First-principles data

Compound  Method  Result
BaAg₅(0001) (P6/mmm) grown on SrGeTeO₆(0001) (P312)  r2SCAN+rVV10  closest atomic contact across the interface 2.58 Å
NiSi₂(110) (Fm3̄m) grown on InGaZnO₄(112̄0) (R3m), fit 2  r2SCAN+rVV10  closest atomic contact across the interface 1.65 Å; dipole potential step across the interface 0.626 eV